Calculated properties

crystal	space group	case	functional	remark	result
amorphous In-Ga oxide (In:Ga = 2:1)	-	In atom (neighbours O at 2.11, 2.12, 2.14 and 2.36 Å; H at 1.78 Å; nearest metal Ga at 3.04 Å; 1.78 Å from the defect) at interstitial H (charge -1; as H on metal; nearest metals In at 1.8 Å, In at 2.0 Å, Ga at 2.4 Å, Ga at 3.3 Å and Ga at 3.6 Å)	HSE06 on r2SCAN geometries	such values missed their lab check, which had only other elements; a learned potential made the glass; usually not the lowest form at this charge	quadrupole coupling constant C_Q of ¹¹⁵In -220 MHz; EFG asymmetry parameter η 0.63
interstitial oxygen in amorphous indium gallium zinc oxide (In:Ga:Zn = 4:2:3)	-	at a site where it rests at charge 0 as a peroxide ion, with O bonded to In at 2.14 Å, In at 2.25 Å, In at 2.34 Å, and O bonded to In at 2.15 Å, Fermi level at the conduction band minimum, against ½O2	HISS	a learned potential made the glass; not checked against measurements, and a related check on crystals missed; one site in one model	E_form, charge state 0 0.89 eV
hexagonal Ru	P6₃/mmc, no. 194	interstitial-interstitial B–H complex, supercell with 96 lattice sites	DFT (r2SCAN)	-	d(B–H) in the lowest-energy structure found 4.26 Å
Ge(110):H	-	reaction CH3(g) + H* → CH4(g) (abstraction by a radical) at a surface Ge atom, 1.36 nm² surface cell	HSE06-D3(BJ)//r2SCAN+rVV10	not checked against measurements	pre-reaction adsorption energy, negative when bound -0.14 eV; E_rxn (separated products vs. separated reactants) -1.60 eV; reaction energy ΔE, separated reactants → adsorbed products (before desorption) -1.73 eV; desorption energy of the gaseous product 0.13 eV
CH₃ loss from SiH(CH₃)₃* to give SiH(CH₃)₂* and CH₃* on Ir(111) with a pre-existing adlayer of 7.8 CH₃ per nm²	-	surface cell area 1.03 nm²	harmonic transition-state theory on RPBE//rev-vdW-DF2	only an estimate, as no saddle converged; may be too fast, as any rise to the separated fragments isn't counted; the reactant is unbound in this method, so this means little	log10 of the forward rate constant in s⁻¹ at 200 °C -28.3; log10 of the forward rate constant in s⁻¹ at 300 °C -21.5; log10 of the forward rate constant in s⁻¹ at 400 °C -16.6
single W adatom on Cu(100) with Co in a quarter of its top layer	-	-	r2SCAN+rVV10	this method missed its lab check on metal adatoms; the adatom is metastable, as it's lower once it enters or rearranges the surface; functionals disagree on its spin; the added element's arrangement is assumed	adatom binding energy relative to the free atom (negative = bound) -4.026 eV
tetragonal InAlP₂	P4̄m2, no. 115	Zr dopant on an In site	r2SCAN with HSE06 band edges	a further charge may be stable; this method missed its lab check	upper limit of the stable charge-state range 1 e; lowest stable defect charge state 0.00 e
gallium zinc oxide (amorphous, 1 Ga per 2 Zn)	-	Ga atom (bonded to 4 O; 3.03 Å from the defect) at an O vacancy holding one H (charge -1; as H on metal; the missing O was bonded to 1 Ga and 3 Zn; nearest metals Ga at 1.7 Å, Zn at 1.9 Å, Zn at 2.1 Å, Zn at 2.3 Å and Ga at 3.5 Å)	DFT (r2SCAN)	such values missed their lab check; a learned potential made the glass; metals trap two of the electrons, and in HSE06 such forms are almost never as stable as charge +1	C_Q(⁷¹Ga) -17.4 MHz; EFG asymmetry parameter η 0.63
reaction AlH(CH3)2* → AlH(CH3)* + CH3* on Al-terminated θ-CuAl2(001) precovered with 1.1 iPr-amd per nm²	-	1.83 nm² cell, iPr-amd: N,N'-diisopropylacetamidinate	optB88-vdW//rev-vdW-DF2	the same calculation in rev-vdW-DF2 missed its lab check on clean surfaces' barriers	activation energy (Ea) relative to the adsorbed reactant state 0.27 eV; reverse Ea relative to isolated adsorbed products 0.29 eV; transition-state energy referenced to the vapor-phase reactant -1.38 eV
gaseous SiCl3(OAc)	-	name: (acetato)trichlorosilane	binary-encounter-Bethe (BEB) theory on G0W0 levels//ωB97X-D3(BJ)	not checked against measurements	total electron impact ionisation cross-section at 100 eV 19.2 Å²; total electron impact ionisation cross-section at 200 eV 15.4 Å²; total electron impact ionisation cross-section at 500 eV 9.07 Å²; total electron impact ionisation cross-section at 1000 eV 5.50 Å²
product complex of the gas-phase oxygen transfer Ir(CH2CHCH2)(CO)2 + N2O → IrO(CH2CHCH2)(CO)2 + N2	-	spin singlet	ωB97X-D3(BJ)	spin-contaminated	S − ΣS(free reactants) at 298 K, 1 bar -108.6 J/(mol K); Hirshfeld charge of the first reactant fragment 0.30 e; first-reactant net spin population, absolute value 0.71
single Mn adatom on clean MgO(100)	-	before reaction with the surface	r2SCAN+rVV10	this method missed its lab check	−E_ads, relative to the free atom (positive for stable adsorption) 0.98 eV
substrate-free ZrO₂ film with a thickness of 6 cation layers, cut parallel to the (010) plane of the polar Pca21 crystal	-	polar axis c, 2×1 cell, bare, doped with 1 La for Zr and 1 interstitial H per 54 Å² cell, dopants in the middle layers	r2SCAN+rVV10	not checked against measurements; the doped film is only metastable	dopant-induced mean bond-vector change of cation layer 1 (counted from each surface and averaged over both faces) 0.12 Å; dopant-induced mean bond-vector change of cation layer 2 (counted from each surface and averaged over both faces) 0.21 Å; dopant-induced mean bond-vector change of cation layer 3 (counted from each surface and averaged over both faces) 0.21 Å
tetragonal HfSiO₄	I4₁/amd, no. 141	defect pair of Si on the Hf site and Si on the Hf site, charge +2, spin 1, about C1 symmetry, nucleus: Si with 4 O at 1.60 to 1.70 Å, 1.7 Å from the atom with the most spin	r2SCAN on HSE06 geometries	the isotropic part lacks core polarization	Fermi-contact hyperfine coupling a for silicon-29 17.3 MHz; A_dip(²⁹Si) (A∥ = A_iso + 2A_dip) -0.40 MHz
bare hexagonal La₂O₃(0001)	-	ordered monolayer of the thiol C10H5F17S (R-SH → RS* + H*, R = 1H,1H,2H,2H-perfluorodecyl, H* on a surface anion), 2.49 molecules/nm², 1 per cell	r2SCAN+rVV10 on rev-vdW-DF2 geometries	not checked against measurements; includes a rearrangement of the surface	reaction energy per molecule relative to the uncoated surface and gas-phase molecules (negative = favorable) -2.08 eV
bare RuAl(110) surface	-	ordered monolayer of the sulfonic acid C10H5F17O3S (R-SO3H → RSO3* + ½ H2, R = 1H,1H,2H,2H-perfluorodecyl)	r2SCAN+rVV10 on rev-vdW-DF2 geometries	not checked against measurements; r2SCAN+rVV10's magnetism here may be an artefact; a small difference, which magnifies errors	incremental reaction energy per added molecule (2.28 → 2.66 nm⁻², negative if exothermic) -3.4 eV; incremental reaction energy per added molecule (2.66 → 3.19 nm⁻², negative if exothermic) -2.8 eV